First-principles data

| Compound | Symmetry | System | Theory | Remark | Result | experiment |
|---|---|---|---|---|---|---|
| LiFeP | P4/nmm | neutral P vacancy, 24-atom cell, from the pure elements | PET-OMat-S (machine-learned potential) | - | formation energy 3.96 eV | - |
| Hf2Se3S | Cm | - | r2SCAN+rVV10 | - | directionally averaged hole effective mass (harmonic mean) 0.337 m0 | - |
| TiO2 | Pnma | (001) face, 9.0 Å film | Buckingham (force field) | - | surface energy γ 0.74 J m⁻² | TiO2 (rutile, P42/mnm): mean surface energy 2.2 J/m² (surface enthalpy) |
| δ-Ni2Al3 | - | (0001) face, 14.8 Å film | DFT-PBE | doubtful: the k-mesh, or the interpolation on it, may be too coarse | mean density of states in a window of roughly ±0.2 eV centred on EF 0.261 states/eV per atom | - |